Simulation summary

* 2H-MoTe2, Sr-for-Mo substitution: r2SCAN+rVV10 strontium Bader net charge at a total defect charge of -2 1.23 e